DD-PBE0 on HSE06 geometries predicts that Mg on B's site next to Si on B's site in h-BN (P63/mmc) (at the measured lattice, charge +1, spin 1/2, about C1 symmetry, nucleus: N with 1 B at 1.39 Å, 1 Si at 1.63 Å and 1 Mg at 1.97 Å, 2.6 Å from the atom with the most spin) has an isotropic ¹⁴N hfcc of 25.3 MHz, an axial part b of the ¹⁴N hyperfine interaction (A∥ = a_iso + 2b) of 5.66 MHz, a ¹⁴N nuclear quadrupole coupling constant of -1.29 MHz and a N↑ − N↓ in the atom's Voronoi cell of 0.107 electrons. r2SCAN on HSE06 geometries gives B on Al's site next to Y on Al's site in wurtzite AlN (P63mc) (charge -1, spin 1/2, about Cs symmetry, nucleus: N with 1 B at 1.52 Å, 2 Al at 1.86 Å and 1 Y at 2.17 Å, 1.52 Å from the atom with the most spin) (remark: in a test radical the isotropic part was over 25% off the all-electron value) an isotropic ¹⁴N hfcc of 5.45 MHz and an axial part b of the ¹⁴N hyperfine interaction (A∥ = a_iso + 2b) of 2.43 MHz.